Calculated properties

Zr3ON [C2/m], (131) surface by r²SCAN (remark: on (131), with the saddle 0.15 eV below the gas) → r2SCAN activation energy for H$_{2}$ dissociation from the gas phase 0 eV
Zr$_{4}$CN(310) surface [I4$_{1}$md] by r²SCAN (remark: on (310), with the saddle 0.27 eV below the gas) → r2SCAN activation energy for H$_{2}$ dissociation from the gas phase 0 eV
zinc-blende GaSb [F-43m], (110) surface by r²SCAN (remark: on (110), next to Ga and Sb) → r2SCAN activation energy for H$_{2}$ dissociation from the gas phase 1.045 eV, r2SCAN final-state (FS) energy of H$_{2}$ split into neighbouring adsorbates 0.11 eV, r2SCAN saddle-point energy for H$_{2}$ dissociation 1.05 eV
Sc-Mg-Ga compound ScMgGa$_{2}$ [Amm2], (001) facet by r²SCAN (remark: on the Sc side of (001), next to Sc) → r2SCAN activation energy for H$_{2}$ dissociation from the gas phase 0.244 eV, r2SCAN activation energy for dissociation of adsorbed H$_{2}$ 0.44 eV, r2SCAN saddle-point energy for H$_{2}$ dissociation 0.24 eV
V$_{5}$Ge$_{3}$B(10$\bar{1}$0) surface [P6$_{3}$/mcm] by r²SCAN (remark: on (10−10), nearest to V) → r2SCAN activation energy for H$_{2}$ dissociation from the gas phase 0.07 eV, r2SCAN saddle-point energy for H$_{2}$ dissociation 0.07 eV
Sr-Cu-Zn compound Sr$_{3}$Cu$_{3}$Zn [Imm2], (001) facet by r²SCAN (remark: on the first side of (001), next to Sr and Zn) → r2SCAN activation energy for H$_{2}$ dissociation from the gas phase 0.202 eV, r2SCAN saddle-point energy for H$_{2}$ dissociation 0.20 eV, r2SCAN final-state (FS) energy of H$_{2}$ split into neighbouring adsorbates -0.82 eV
Rh-In compound Rh$_{2}$In$_{3}$ [P$\bar{3}$m1], (0001) facet by r²SCAN (remark: on (0001), nearest to Rh) → r2SCAN activation energy for H$_{2}$ dissociation from the gas phase 0.38 eV, r2SCAN saddle-point energy for H$_{2}$ dissociation 0.38 eV
Ag$_{2}$CdGeTe$_{4}$(110) surface [I$\bar{4}$] by r²SCAN (remark: on (110), next to Ag and Te) → r2SCAN activation energy for H$_{2}$ dissociation from the gas phase 1.12 eV, r2SCAN final-state (FS) energy of H$_{2}$ split into neighbouring adsorbates 0.97 eV, r2SCAN saddle-point energy for H$_{2}$ dissociation 1.12 eV
Mg-Ga compound MgGa [I4$_{1}$/a], (100) facet by r²SCAN (remark: on (100), next to Ga and Mg) → r2SCAN activation energy for H$_{2}$ dissociation from the gas phase 0.913 eV, r2SCAN final-state (FS) energy of H$_{2}$ split into neighbouring adsorbates 0.13 eV, r2SCAN saddle-point energy for H$_{2}$ dissociation 0.91 eV
Mn-Al compound Mn$_{4}$Al$_{11}$ [P$\bar{1}$], (001) facet by r²SCAN (remark: on (001), with the saddle 0.22 eV below the gas) → r2SCAN activation energy for H$_{2}$ dissociation from the gas phase 0 eV
hafnium zirconium phosphide HfZrP [Pnma], (101) facet by r²SCAN (remark: on (101), with the saddle 0.35 eV below the gas) → r2SCAN activation energy for H$_{2}$ dissociation from the gas phase 0 eV
PrRh2Zn4 [P4_2/mnm, tetragonal], (110) face by r²SCAN (remark: on (110), nearest to Rh) → r2SCAN activation energy for H$_{2}$ dissociation from the gas phase 0.031 eV